Calculated properties

| Formula | Space group | Case | Theory | Remark | Result |
|---|---|---|---|---|---|
| In₅Sr₄Y | P4/mmm | (001)-oriented surface, Sr-terminated, with In, Sr, In, Sr and In beneath | r2SCAN | - | work function 2.71 eV |
| CSe₂V₂ | R3̄m | - | r2SCAN+rVV10 | - | layer work function 5.14 eV; layer thickness between outermost nuclei 5.53 Å; layer strain when freed 0.0 %; layer spacing in the crystal 8.98 Å; shortest contact between layers 3.88 Å |
| α-Ca₃N₂ | - | (110)-oriented surface, N-terminated, with 3 Ca beneath, from the bulk band edges | HSE06 | - | electron affinity 1.48 eV |
| CN₂O₂Y₂ | P6₃/mmc | (0001)-oriented surface, O-terminated, with Y beneath | r2SCAN | - | surface energy 1.01 J/m² |
| S₉Sb₈Se₃ | P1̄ | V_Se center, 2i Wyckoff site with reduced coordinates (0.27, 0.3, 0.29) | HSE06 | further charges may be stable | transition level above valence band (+2/0) 1.06 eV; transition level below conduction band (+2/0) 0.62 eV |
| GeLaRu | P4/nmm | (001)-oriented surface, La-terminated, with Ge beneath | r2SCAN | - | outer atoms move out from slab middle (La) -0.08 Å |
| C₂NZr₃ | P3̄m1 | (101̄1)-oriented surface, terminated by a half layer of N, with Zr beneath | r2SCAN | - | tensile surface stress averaged over directions -0.2 N/m |
| Li₂O | Fm3̄m | V_Li center | HSE06 | further charges may be stable | transition level above valence band (0/-1) 0.66 eV; transition level below conduction band (0/-1) 5.99 eV |
| GeO₄Pd | C2/m | N_O center, 4i Wyckoff site with reduced coordinates (0.39, 0, 0.14) | r2SCAN+rVV10 with HSE06 band edges | - | transition level above valence band (+1/0) 0.43 eV; transition level below conduction band (+1/0) 2.69 eV; transition level above valence band (0/-1) 2.18 eV; transition level below conduction band (0/-1) 0.93 eV |
| zinc-blende GaAs | F-43m | Cu on Ga's site next to Ga on As's site | HSE06 | Cu_Ga–Ga_As can rearrange into a lower defect | binding energy (positive if they attract) (Fermi level at mid-gap) 0.90 eV; binding energy (positive if they attract) (Fermi level at the conduction band's bottom) -0.40 eV; binding energy (positive if they attract) (between neutral defects) 1.56 eV |
| CoPrSb₂ | P4/nmm | (100)-oriented surface, CoPrSb2-terminated, with CoPrSb2 beneath | r2SCAN | - | tensile surface stress averaged over directions 0.5 N/m |
| LaPt | Cmcm | (001)-oriented surface, terminated by a half layer of LaPt, with LaPt beneath | r2SCAN | - | outer atoms move out from slab middle (La) -0.28 Å; outer atoms move out from slab middle (Pt) -0.28 Å |
| Al₈Mn₄Tb | I4/mmm | (101)-oriented surface, Al-terminated, with Al and Mn₂Al₂ beneath | r2SCAN | - | work function 4.42 eV |
| In₂MgPdPt₂Zr₃ | Amm2 | (010)-oriented surface, Zr-terminated, with Pt beneath | r2SCAN | - | tensile surface stress averaged over directions 1.5 N/m |
| Bi₃O₇Sb | P1̄ | Sbᵢ center | r2SCAN with HSE06 band edges | - | transition level above valence band (+3/+1) 2.43 eV; transition level below conduction band (+3/+1) 1.10 eV |
| SrTiO3 | P4mm | (100) surface, ending in half a plane of TiO2 over SrO | r2SCAN | - | tensile surface stress averaged over directions 2.0 N/m |
| serrabrancaite (MnPO₄·H₂O) | - | (001)-oriented surface, terminated by a half layer of Mn, with O beneath, from the bulk band edges | HSE06 | - | electron affinity 4.64 eV |
| In₂S₄Te | I4/m | (101)-oriented surface, S-terminated, with In, S and Te beneath | r2SCAN+rVV10 | - | outer atoms move out from slab middle (S) 0.22 Å |
| BTaW | Cmcm | (110)-oriented surface, W-terminated, with B beneath and, on the other side, Ta-terminated, with Ta beneath | r2SCAN | - | mean surface energy 4.33 J/m²; mean tensile surface stress averaged over directions 3.4 N/m |
| wurtzite OZn | P6₃mc | V_O center | r2SCAN | - | metastable transition level above valence band (+2/+1) 0.96 eV; metastable transition level above valence band (+1/0) 0.39 eV |
| Mn₀.₀₆₂In₀.₉₃₈N | P6₃mc | substitutionally disordered alloy | r2SCAN | - | mean sizes of spin moments in atomic spheres (Mn) 3.17 μB |
| Cd₂O₁₄P₄Si | C2/c | (100)-oriented surface, Cd-terminated, with O beneath, from the bulk band edges | r2SCAN | - | ionization potential 7.49 eV |
| zircon-type HfO₄Si | - | Alᵢ center | r2SCAN with HSE06 band edges | - | unpaired electrons (charge +3) 0.00; unpaired electrons (charge +1) 0.00; unpaired electrons (charge 0) 1; unpaired electrons (charge -1) 0.00; unpaired electrons (charge -2) 1; unpaired electrons (charge -3) 0.00 |
| Al₂GeSe | I4̄2d | V_Al center | r2SCAN with HSE06 band edges | - | transition level above valence band (+1/0) 0.65 eV; transition level below conduction band (+1/0) 1.16 eV; transition level above valence band (0/-1) 0.73 eV; transition level below conduction band (0/-1) 1.08 eV; transition level above valence band (-1/-2) 1.50 eV; transition level below conduction band (-1/-2) 0.31 eV |
| HfSnBr6 | P-31c | - | r2SCAN+rVV10 | - | exfoliation energy 11.0 meV/Å²; exfoliation energy 60 meV/atom; layer ionisation energy 6.62 eV; layer electron affinity 3.65 eV |
| tetragonal Cl₅CsPb₂ | - | (101)-oriented surface, terminated by a half layer of Cl, with Cl and Pb beneath | r2SCAN+rVV10 | - | surface energy 0.28 J/m² |
| scheelite-type O₄ScV | - | Mg_Sc center | r2SCAN with HSE06 band edges | - | transition level above valence band (+1/-1) 0.89 eV; transition level below conduction band (+1/-1) 3.08 eV |
| AgHg2BS4 | Pmn21 | (110) surface, ending in BS over S, from the bulk band edges | HSE06 | - | ionization potential 6.38 eV |
| hexagonal Sb₂Te | - | (011̄1)-oriented surface, Te-terminated, with Sb beneath | r2SCAN+rVV10 | - | outer atoms move out from slab middle (Te) 0.01 Å |
| Ba₃O₆Ru | C2/m | (111̄)-oriented surface, O-terminated, with BaRuO₂ beneath | r2SCAN | - | work function 4.10 eV |
| In₃Sc₃Se₈Zr | R3̄m | In_Sc center, growth conditions most conducive to defect formation | r2SCAN+rVV10 with HSE06 band edges | - | formation energy with Fermi level in mid gap 0.54 eV |
| defect chalcopyrite Ga₂Se₄Zn | - | Ga_Zn center | r2SCAN with HSE06 band edges | - | unpaired electrons (charge +1) 0.00; unpaired electrons (charge 0) 1; unpaired electrons (charge -1) 0.00 |